According to r2SCAN meta-GGA, the (101) facet of YRh2B2C in I4/mmm has a work function of 3.23 eV.

At the r2SCAN meta-GGA level, the (110) facet of YCd3 in Fm-3m shows a work function of 4.02 eV.

According to r2SCAN meta-GGA, the (10-10) facet of RuB in P63/mmc has a work function of 5.12 eV.

According to r2SCAN meta-GGA, the (11-20) facet of delta-Ni2Al3 (no spin) has a work function of 4.80 eV.

At the r2SCAN meta-GGA level, the (110) facet of Heusler ScNi2Sn in Fm-3m (no spin) shows a work function of 3.91 eV.

At the r2SCAN meta-GGA level, the (101) facet of CoPdP in P4/nmm (no spin) shows a work function of 4.71 eV.

According to r2SCAN meta-GGA, the (111) facet of V3Al in Pm-3m has a work function of 4.59 eV.

According to r2SCAN meta-GGA, the (210) facet of B2 RuAl has a work function of 4.36 eV.

According to r2SCAN meta-GGA, the (11-20) surface of δ-Pd2Al3 in P-3m1 has a work function of 4.77 eV.

According to r2SCAN meta-GGA, the (100) facet of Pd3B in Pnma has a work function of 4.41 eV.

According to r2SCAN meta-GGA, the (110) surface of HfNbOs2 in Fm-3m has a work function of 4.50 eV.

According to r2SCAN meta-GGA, the (150) surface of WMoB in Cmcm has a work function of 4.82 eV.

According to r2SCAN meta-GGA, the (111) facet of HfIrPd2 in P4/mmm has a work function of 4.76 eV.

At the r2SCAN meta-GGA level, the (103) surface of Nb4Al in I4/mmm shows a work function of 4.02 eV.

At the r2SCAN meta-GGA level, the (100) facet of NbRh3B in Pm-3m shows a work function of 3.85 eV.

According to r2SCAN meta-GGA, the (0001) facet of Re2Pd in P-3m1 has a work function of 4.43 eV.

According to r2SCAN meta-GGA, the (10-11) facet of NiAs-type RhBi has a work function of 4.18 eV.

At the r2SCAN meta-GGA level, the (111) facet of ThRu2B2 in Fddd shows a work function of 3.13 eV.

At the r2SCAN meta-GGA level, the (010) facet of LuNi in Cmcm (no spin) shows a work function of 2.95 eV.

At the r2SCAN meta-GGA level, the (311) facet of NbRu2Be in Fm-3m shows a work function of 3.71 eV.

According to r2SCAN meta-GGA, the (111) surface of YPd2Sb in Fm-3m has a work function of 4.62 eV.

At the r²SCAN+rVV10 level, the (111) surface of ScRu2Sb in Fm-3m shows a work function of 3.11 eV.

According to DFT (PBE), the (111) surface of cubic Laves phase SrPd2 in Fd-3m has a work function of 2.54 eV.

According to r2SCAN meta-GGA, the (001) facet of ZrPt in Cmcm has a work function of 4.00 eV.